First-principles data

| compound | space group | system | theory | defect formation enthalpy ΔHf [eV] |
|---|---|---|---|---|
| ZrCrAlC | No. 187 | neutral missing Al atom (v_Al) (18-fold site), 32-atom supercell, referenced to the pure elements | r2SCAN meta-GGA | 1.94 |
| Ag₆InGa₈ | No. 148 | neutral missing Ag atom (v_Ag), 30-atom supercell, referenced to the pure elements | PET-OMAD-S (machine-learned potential) | 0.46 |
| Hf₃BSe₃ | No. 11 | neutral missing Se atom (v_Se) (5-fold site), 28-atom supercell, referenced to the pure elements | MACE-MPA-0 (machine-learned potential) | 3.31 |
| cubic Laves phase YbNi₂ | - | neutral missing Ni atom (v_Ni), 24-atom simulation cell, Yb-rich chemical potentials | PET-OMat-S (machine-learned potential) | 1.37 |